Simulation summary

With SevenNet-l3i5 (machine-learned potential), we obtain for rhombohedral ordered In$_{0.5}$Al$_{0.5}$P$_{0.5}$Sb$_{0.5}$ (R3m) (ε$_{biax}$ = +1% in the (0001) plane) an energy relative to the unstrained cell of 1.707 meV/atom and a mean in-plane stress, positive in tension of 0.953 GPa.

With PET-OMat-S (machine-learned potential), we obtain for Mg2CdZn3O6 (P3m1) (+2.4% biaxial strain in the (11-20) plane) an energy relative to the unstrained cell of 9.825 meV/atom and a mean in-plane stress, positive in tension of 6.196 GPa.

With GFN1-xTB (tight binding), we obtain for wurtzite SiGe (P63mc) (-2.25% uniaxial strain along [1-100]) an energy relative to the unstrained cell of 4.079 meV/atom and a uniaxial stress, positive in tension of -2.502 GPa.

Calculations on monoclinic TaTiSi$_{4}$ (C2/m) (ε$_{biax}$ = -0.5% in the (001) plane) with MACE-MPA-0 (machine-learned potential) yield an energy relative to the unstrained cell of 0.605 meV/atom and a mean in-plane stress, positive in tension of -1.338 GPa.

Calculations on orthorhombic Cu$_{3}$Ni$_{2}$Co (Pmmm) (uniaxial ε_[010] = -3%, ε$_{⊥}$ = 0) with MACE-MPA-0 (machine-learned potential) yield an energy relative to the unstrained cell of 7.876 meV/atom and a uniaxial stress, positive in tension of -7.586 GPa.

With PET-OMAD-S (machine-learned potential), we obtain for TaW6Mo (P2/m) (+2% biaxial strain in the (001) plane) an energy relative to the unstrained cell of 16.12 meV/atom and a mean in-plane stress, positive in tension of 8.057 GPa.

Calculations on hexagonal Zr$_{3}$Si$_{3}$N$_{8}$ (P-6) (biaxially strained by +1.6% in the (0001) plane, cell otherwise fixed) with PET-MAD-S 1.6 (machine-learned potential) yield an energy relative to the unstrained cell of 6.197 meV/atom and a mean in-plane stress, positive in tension of 4.663 GPa.

Calculations on B2 CoFe (Pm-3m) (-3% uniaxial strain along [110]) with CHGNet 0.3.0 (machine-learned potential) yield an energy relative to the unstrained cell of -4.035 meV/atom and a uniaxial stress, positive in tension of 1.431 GPa.

Calculations on InGa2P3 (P3m1) (-3.6% biaxial strain in the (11-20) plane, other dimensions held) with GGA-PBE yield an energy relative to the unstrained cell of 34.27 meV/atom and a mean in-plane stress, positive in tension of -7.244 GPa.

With PET-OMAD-S (machine-learned potential), we obtain for β-tridymite SiO2 (P63/mmc) (-3% biaxial strain in the (11-20) plane, other dimensions held) an energy relative to the unstrained cell of 33.33 meV/atom and a mean in-plane stress, positive in tension of -10.96 GPa.

With GGA-PBEsol, we obtain for rhombohedral ordered Ga$_{0.5}$Al$_{0.5}$Sb$_{0.25}$As$_{0.75}$ (R3m) (biaxially strained by +4.5% in the (11-20) plane, cell otherwise fixed) an energy relative to the unstrained cell of 42.88 meV/atom and a mean in-plane stress, positive in tension of 5.753 GPa.

With MACE-MPA-0 (machine-learned potential), we obtain for orthorhombic ordered GaAs$_{0.2}$Sb$_{0.8}$ (Imm2) (uniaxially strained by -0.75% along [100]) an energy relative to the unstrained cell of 0.344 meV/atom and a uniaxial stress, positive in tension of -0.516 GPa.

Calculations on monoclinic AgCo$_{4}$ (C2) (applied [100]–[010] shear of +6.75%) with PET-OMat-S (machine-learned potential) yield an energy relative to the unstrained cell of 10.18 meV/atom and a shear stress of 3.828 GPa.

With GFN1-xTB (tight binding), we obtain for trigonal Sn$_{2}$SiGe$_{3}$ (P3m1) (biaxially strained by +2% in the (0001) plane, cell otherwise fixed) an energy relative to the unstrained cell of 8.812 meV/atom and a mean in-plane stress, positive in tension of 2.528 GPa.

Calculations on Mg7SeTe6 (R-3m) (+2.4% biaxial strain in the (0001) plane, other dimensions held) with PET-OMat-S+D3(BJ) (machine-learned potential) yield an energy relative to the unstrained cell of 10.79 meV/atom and a mean in-plane stress, positive in tension of 2.832 GPa.

With GFN1-xTB (tight binding), we obtain for SnGeSi6 (R3m) (+3.6% biaxial strain in the (0001) plane) an energy relative to the unstrained cell of 27.43 meV/atom and a mean in-plane stress, positive in tension of 5.018 GPa.

Calculations on cubic AuCa$_{2}$As (Fm-3m) (ε$_{biax}$ = +3% in the (110) plane) with GGA-PBEsol yield an energy relative to the unstrained cell of 12.60 meV/atom and a mean in-plane stress, positive in tension of 2.818 GPa.

Calculations on monoclinic ordered NbAs$_{0.5}$P$_{0.5}$ (Pc) (biaxially strained by -2.25% in the (001) plane, cell otherwise fixed) with GGA-PBE yield an energy relative to the unstrained cell of 25.77 meV/atom and a mean in-plane stress, positive in tension of -11.11 GPa.

Calculations on tetragonal ordered Al$_{0.5}$In$_{0.5}$BSb$_{2}$ (P-4m2) (ε$_{biax}$ = +1% in the (110) plane) with PET-OMat-S (machine-learned potential) yield an energy relative to the unstrained cell of 1.205 meV/atom and a mean in-plane stress, positive in tension of 0.806 GPa.

Calculations on orthorhombic CoRuMoNb (Pmmm) (biaxially strained by +2.4% in the (001) plane, cell otherwise fixed) with GGA-PBEsol (remark: doubtful) yield an energy relative to the unstrained cell of 27.65 meV/atom.

Calculations on RhCu2Al6 (C2/m) (+2% uniaxial strain along [100]) with PET-OMat-S (machine-learned potential) yield an energy relative to the unstrained cell of 2.402 meV/atom and a uniaxial stress, positive in tension of 2.333 GPa.

Calculations on tetragonal TiNbSr$_{2}$O$_{6}$ (P4/mmm) (applied [110]–[001] shear of +0.75%) with CHGNet 0.3.0 (machine-learned potential) yield an energy relative to the unstrained cell of 0.117 meV/atom and a shear stress of 0.365 GPa.

With PET-MAD-S 1.6 (machine-learned potential), we obtain for rhombohedral ordered CoGe$_{0.25}$Si$_{0.75}$ (R3) (biaxially strained by -3% in the (10-10) plane, cell otherwise fixed) an energy relative to the unstrained cell of 31.66 meV/atom and a mean in-plane stress, positive in tension of -17.14 GPa.

Calculations on wurtzite BeO (P63mc) (-1% biaxial strain in the (0001) plane) with r²SCAN yield an energy relative to the unstrained cell of 2.495 meV/atom and a mean in-plane stress, positive in tension of -5.707 GPa.